First-principles data

* Al<sub>5</sub>Cu<sub>2</sub>Ta [I4/mmm, no. 139], at 6 GPa: r²SCAN calculated electronic band gap 0.00 eV
* Al<sub>2</sub>GaNi<sub>4</sub>Y [R-3m, no. 166]: GGA-PBEsol frequency of the lowest Γ-point optical mode (negative values denote imaginary frequencies) 105.3 cm⁻¹
* Ti2VNi3 [R-3m], +1% uniaxial strain along [1-100]: GGA-PBEsol volume 12.7 A^3/atom
* In<sub>4</sub>La<sub>3</sub>Y [P4/mmm, no. 123]: BLYP (remark: doubtful: it includes the strain energy of another functional's geometry) E<sub>form</sub> -0.40 eV atom⁻¹